Calculated properties

r²SCAN predicts that LaTa2Ru2 intermetallic (No. 139) has a DOS at the Fermi level of 0.74 per eV per atom.

r²SCAN gives Ca2In3Si2 (calcium indium silicide) (No. 12) a bulk modulus B of 49 GPa.

r2SCAN+rVV10 predicts that Ba2PdCuSb2 (barium palladium copper antimonide) (No. 187) has a Ba 5p orbital occupancy per atom of 6.0, a centroid of the occupied Ba 5p PDOS (E_F = 0) of -13.37 eV, a Pd 4d orbital occupancy per atom of 9.5, a centroid of the occupied Pd 4d PDOS (E_F = 0) of -2.55 eV, a Cu 3d orbital occupancy per atom of 9.8 and a centroid of the occupied Cu 3d PDOS (E_F = 0) of -2.58 eV.

r²SCAN gives Sr2Ag3 intermetallic (No. 63) a visible transmittance T_vis at a film thickness of 10 nm of 41 %, a bandwidth of hyperbolic dispersion of 0.00 eV and an average interband contribution to Im(ε) in the 800–2500 nm range of 24.